Within HSE06 with spin-orbit coupling, CaMgS2 (R-3m) is found to have a density-of-states mass of the n side's electrons of 1.10 mₑ and a computed excess of its least direct gap over that gap of 0.89 eV.